| compound | case | theory | remark | result |
|---|---|---|---|---|
| otherwise H-passivated 4H-SiC(000-1) | reaction BH2* → BH* + H* (decomposition of an adsorbed fragment; the group's H moves to a surface C atom that is two bonds from its site) at two neighbouring top atoms (C-BH2 and bare C), A = 0.98 nm² per surface cell | rev-vdW-DF2//r2SCAN+rVV10 | not checked against measurements | reaction energy (negative = exothermic) -0.01 eV |
| SiN(a) → N(a) + Si(a) dissociation step on the Al/Rh-terminated RhAl(110) facet | - | r2SCAN+rVV10//rev-vdW-DF2 | not checked against measurements | reaction energy with each species adsorbed separately 0.45 eV |
| CF3CO* dissociation to CF3* + CO* on CO-precovered Rh(111) (4.0 CO nm⁻²) | in-plane cell area 1.01 nm² | rev-vdW-DF2 | not checked against measurements | reaction energy with each species adsorbed separately -0.73 eV |
| Cl-transfer step from adsorbed AlCl3 to the W(110) surface, AlCl3* → AlCl2* + Cl* | - | r2SCAN+rVV10//rev-vdW-DF2 | this method puts whole depositions too far uphill; a pose with a barely broken bond is lower | reaction energy with each species adsorbed separately -0.37 eV |
| *MoO2(NH2)Cl + *H → *MoO2(NH2) + *HCl over Mo/N-terminated β-phase Mo2N(001) | - | r2SCAN+rVV10//rev-vdW-DF2 | this method puts whole depositions too far uphill | reaction energy with each species adsorbed separately 2.64 eV |
| the reaction SiH3N(CH3)2* → SiH2N(CH3)2* + H* on Si-terminated tetragonal WSi2(112) | - | RPBE//rev-vdW-DF2 | not checked against measurements | reaction energy with each species adsorbed separately -1.12 eV |
| amorphous SiOCN with 11 at.% H (Si40O40N18C10H14 model) | reaction Si-N + H2 → Si-H + H-N of one molecule with one Si-N bond, at one 1.74 Å bond picked for a low transition state, with the attacked Si bonded to 1 O, 1 N and 2 C, and the leaving N to 1 H and 2 Si at angles of 113° and 121° to the bond | rev-vdW-DF2 on r2SCAN+rVV10 geometries | the same calculation in r2SCAN+rVV10 missed its lab check on reaction energies; the glass is a bond-switching model | ΔE_r with respect to the isolated gas molecule and the empty glass host (exothermic if < 0) 0.85 eV |
| amorphous MoO3 with an OH density of 4.1 nm⁻², as a model of native Mo oxide | reaction O-[C3H9Si]* + Hf(NMe2)4 → O-Hf(NMe2)3* + [C3H9Si]NMe2 (Hf(NMe2)4 = tetrakis(dimethylamido)hafnium) at a full inhibitor layer of (dimethylamino)trimethylsilane (bound by SiMe3(NMe2) + H* → SiC3H9* + C2H7N; 2.7 per nm²), A = 1.46 nm² per cell | HSE06-D3(BJ)//r2SCAN+rVV10 | not checked against measurements; one patch of a glass that a learned potential made | reaction energy before product desorption, relative to the separated reactants 0.20 eV |
| reaction MoCp2* + H* → Mo(Cp)* + CpH* on Si-terminated tetragonal MoSi2(112) | - | r2SCAN+rVV10//rev-vdW-DF2 | this method puts whole depositions too far uphill | reaction energy with each species adsorbed separately -2.22 eV |
| wurtzite CoO(0001) with 5.7 bridging OH per nm² (a model of cobalt's native oxide) | reaction Ru(tmm)(CO)3 → C7H5O3Ru* + H* (by C-H scission, and then H2O leaves to the gas; Ru(tmm)(CO)3 = tricarbonyl(trimethylenemethane)ruthenium) at a full inhibitor layer of acetic acid (bound by AcOH + OH* → C2H3O2* + H2O; 5.7 per nm²), less one molecule per cell,, 1.40 nm² cell | rev-vdW-DF2//r2SCAN+rVV10 | not checked against measurements; this method nearly closes the oxide's gap | reaction energy before product desorption, relative to the separated reactants 0.45 eV; reaction energy between isolated reactants and isolated products 1.17 eV |
| dissociation of adsorbed H2O into adsorbed OH and adsorbed H on the Si-terminated (021) surface of C49-TiSi2 (indexed with a < c < b) | - | rev-vdW-DF2 | not checked against measurements | reaction energy with each species adsorbed separately -1.35 eV |
| elementary step Al(CH3)Cl2* → AlCl2* + CH3* on CoAl(110) with mixed Al/Co termination | - | RPBE//rev-vdW-DF2 | this method puts whole depositions too far uphill | reaction energy with each species adsorbed separately -0.24 eV |
| otherwise uncovered (10-10) surface of GaN | reaction CH3* + H* → CH4(g) (recombinative desorption) at two top atoms that surface each other across a trough (Ga-CH3 and N-H), A = 1.32 nm² per surface cell | HSE06-D3(BJ)//r2SCAN+rVV10 | not checked against measurements | reaction energy ΔE_r to the isolated products 1.18 eV; ΔE_rxn (adsorbed products, before desorption) 0.88 eV; energy of desorption of the gaseous product 0.30 eV |
| Ir(CH3C(O)CC(CH3)O)* → Ir* + CH3C(O)CC(CH3)O* on Ir(111) | - | r2SCAN+rVV10//rev-vdW-DF2 | this method puts whole depositions too far uphill | reaction energy with each species adsorbed separately 0.33 eV |
| bond scission in Ta(HI)NI* to give TaNI* and HI* on the N-terminated ε-TaN(10-11) slab | - | r2SCAN+rVV10//rev-vdW-DF2 | this method puts whole depositions too far uphill | reaction energy with each species adsorbed separately -0.22 eV |
| a-SiO2 with a surface OH coverage of 4.1 per nm² | reaction O-H* + Ru(tmm)(CO)3 → O-Ru(CO)3(tmm·H)* (Ru(tmm)(CO)3 = tricarbonyl(trimethylenemethane)ruthenium) at a full inhibitor layer of tris(dimethylamino)(methyl)silane (bound by SiMe(NMe2)3 + H* → SiC5H15N2* + C2H7N; 1.4 per nm²), A = 1.45 nm² per cell | r2SCAN+rVV10 | not checked against measurements; one patch of a glass that a learned potential made; the slab has a lower form | reaction energy before product desorption, relative to the separated reactants -0.25 eV |
| mono-H-terminated Si(100)-(2×1) (one H bonded to each dimer atom) | etch step (*Si)2(*SiH)SiH + F2(g) → (*Si)(*SiH)SiHF + *SiF (F2 breaking the Si-Si back bond), surface area of 1.18 nm² per cell | RPBE//r2SCAN+rVV10 | not checked against measurements | reaction energy relative to the separated reactants -5.99 eV; energy of reaction at the most stable site found, referenced to the separated reactants -6.03 eV |
| the reaction Ru(chd)(CO)3* → Ru(chd)(CO)2* + CO* on Al-terminated RuAl(100) | chd: 1,3-cyclohexadiene | RPBE//rev-vdW-DF2 | this method puts whole depositions too far uphill; an adsorbed state has a lower form, perhaps behind a barrier | reaction energy with each species adsorbed separately -1.41 eV |
| clean Ru(0001) surface | reaction HfCp(OMe)3 → C8H13HfO3* + H* (by C-H scission; HfCp(OMe)3 = (cyclopentadienyl)trimethoxohafnium) at a full inhibitor layer of bis(dimethylamino)dimethylsilane (bound by SiMe2(NMe2)2 → SiC6H17N2* + ½ H2; 1.9 per nm²), A = 1.57 nm² per cell | rev-vdW-DF2//r2SCAN+rVV10 | not checked against measurements | reaction energy before product desorption, relative to the separated reactants 0.03 eV |
| CH3C* dissociation to CH2C* + H* over Si-terminated HfSi(210) (lattice constants b < c < a) | - | r2SCAN+rVV10//rev-vdW-DF2 | not checked against measurements | reaction energy with each species adsorbed separately 0.26 eV |
| Si0.5Ge0.5(100)-(2×1) surface, each dimer atom capped by one Cl | etch step (*Si)GeCl3 → *SiCl + GeCl2(g) (GeCl2 leaving; once the site has reacted with 2 Cl2), initial bond lengths at one Ge site: Ge–Cl 2.17, 2.17, 2.17 Å, Ge–Si 2.52 Å, cell area 1.22 nm² | rev-vdW-DF2//r2SCAN+rVV10 | not checked against measurements; includes the strain of a crowded layer; one random arrangement of the alloy | ΔE to separated products, best site found -0.48 eV; surface reaction energy before product desorption -0.73 eV |
| elementary step cyclo[CH2CH2CH2CHCH]* → cyclo[CH2CH2CHCHCH]* + H* on the Mo(111) surface | - | rev-vdW-DF2 | not checked against measurements | reaction energy with each species adsorbed separately -0.25 eV |
| reaction Al(CH3CH(CH2)CH3)(N(CH3)2)* → Al(CH3CH(CH2)CH3)* + N(CH3)2* on Al-terminated γ-TiAl(110) | - | rev-vdW-DF2 | this method puts whole depositions too far uphill | reaction energy with each species adsorbed separately 0.21 eV |
| clean Cu(111) surface | reaction RuO4 → RuO3* + O* at a full inhibitor layer of pyrrole (bound by pyrrole → C4H4N* + ½ H2; 4.0 per nm²), A = 1.48 nm² per cell | rev-vdW-DF2//r2SCAN+rVV10 | not checked against measurements; the inhibitors move aside, over an unknown barrier | reaction energy before product desorption, relative to the separated reactants -1.71 eV |